Simulation summary

Task: estimate the optB86b-vdW on r2SCAN geometries result for Os diffusion by exchange with a vacancy in NbC [Fm-3m] (on C's site, paired with a vacancy of C, rich limits set by the pure elements or spontaneous vacancies, ignoring other compounds) (remark: the same calculation in r2SCAN missed its lab check; diffusion in real samples may be far faster).
Answer: activation energy of diffusion with equilibrium vacancies, Nb-rich 2.31 eV and activation energy of diffusion with equilibrium vacancies, C-rich 2.44 eV

Q: What does r²SCAN give for Ti migration by the vacancy mechanism in NbN [P-6m2] (on Nb's site, paired with a vacancy of Nb, rich limits set by the pure elements or spontaneous vacancies, ignoring other compounds) (remark: this method missed its lab check; diffusion in real samples may be far faster)?
A: The activation energy of diffusion with equilibrium vacancies, Nb-rich is 6.44 eV and the activation energy of diffusion with equilibrium vacancies, N-rich is 3.78 eV.

Q: What does PBEsol on r2SCAN geometries give for Y diffusion by exchange with a vacancy in Ti3SiC2 [P63/mmc] (on Si's site, paired with a vacancy of Si) (remark: the same calculation in r2SCAN missed its lab check; diffusion in real samples may be far faster)?
A: The activation energy of diffusion with equilibrium vacancies, referenced to bulk Si is 3.49 eV.

Task: estimate the RPBE on r2SCAN geometries result for Si vacancy (Va_Si) diffusion in IrSi [Pnma] (self-diffusion, axes b < a < c, rich limits set by the pure elements or spontaneous vacancies, ignoring other compounds) (remark: the same calculation in r2SCAN missed its lab check; diffusion in real samples may be far faster).
Answer: activation energy of diffusion with equilibrium vacancies, Ir-rich 2.98 eV and activation energy of diffusion with equilibrium vacancies, Si-rich 4.31 eV

Q: What does r²SCAN give for Cr diffusion by exchange with a vacancy in CoSi2 [Fm-3m] (on Co's site, paired with a vacancy of Co, rich limits set by the pure elements or spontaneous vacancies, ignoring other compounds) (remark: this method missed its lab check; an upper bound; diffusion in real samples may be far faster)?
A: The activation energy of diffusion with equilibrium vacancies, Co-rich is 3.58 eV and the activation energy of diffusion with equilibrium vacancies, Si-rich is 2.35 eV.

Q: What does RPBE on r2SCAN geometries give for Zn migration by the vacancy mechanism in MoN [Pnma] (on Mo's site, paired with a vacancy of Mo, axes b < c < a, rich limits set by the pure elements or spontaneous vacancies, ignoring other compounds) (remark: the same calculation in r2SCAN missed its lab check; the perfect host can distort, which makes this less sure; a structure wasn't relaxed in its final electronic state; diffusion in real samples may be far faster)?
A: The activation energy of diffusion with equilibrium vacancies, Mo-rich is 3.12 eV and the activation energy of diffusion with equilibrium vacancies, N-rich is 2.68 eV.

Task: estimate the PBEsol on r2SCAN geometries result for Ge diffusion by exchange with a vacancy in WC [P-6m2] (on W's site, paired with a vacancy of W, rich limits set by the pure elements or spontaneous vacancies, ignoring other compounds) (remark: the same calculation in r2SCAN missed its lab check; diffusion in real samples may be far faster).
Answer: activation energy of diffusion with equilibrium vacancies, W-rich 9.60 eV and activation energy of diffusion with equilibrium vacancies, C-rich 9.11 eV

Task: estimate the PBEsol on r2SCAN geometries result for Ca diffusion by exchange with a vacancy in W2C [P-31m] (on W's site, paired with a vacancy of W, rich limits set by the pure elements or spontaneous vacancies, ignoring other compounds) (remark: the same calculation in r2SCAN missed its lab check; diffusion in real samples may be far faster).
Answer: activation energy of diffusion with equilibrium vacancies, W-rich 4.99 eV and activation energy of diffusion with equilibrium vacancies, C-rich 4.89 eV